wurtzite AlN (P6_3mc), Mg(Al)-V(N), charge +1, spin 1/2, about Cs symmetry, nucleus: Al with 3 N at 1.83 to 1.85 Å, with the most spin, mean of 2 alike | HSE06 (remark: the isotropic part lacks core polarization) | principal ²⁷Al hyperfine value (smallest in size) 45.8 MHz | principal ²⁷Al hyperfine value (middle in size) 46.1 MHz | principal ²⁷Al hyperfine value (largest in size) 86.7 MHz
α-Al2O3, Ca(Al)-Si(Al), charge +2, spin 1, about C1 symmetry, nucleus: Al with 6 O at 1.80 to 2.20 Å, 2.2 Å from the atom with the most spin | HSE06 (remark: the isotropic part lacks core polarization) | principal ²⁷Al hyperfine value (smallest in size) -11.0 MHz | principal ²⁷Al hyperfine value (middle in size) -11.6 MHz | principal ²⁷Al hyperfine value (largest in size) -12.0 MHz